Calculated properties

crystal	space group	system	functional	electronic DOS in a window of about ±0.2 eV centered on the Fermi energy [states/eV per atom]
PtNiSi2	Pmn21	-1.2% biaxial strain in the (010) plane	PBEsol	0.283
tetragonal MgLa$_{2}$Ge$_{2}$ (magnesium lanthanum germanide)	P4/mbm	-	PBEsol	0.381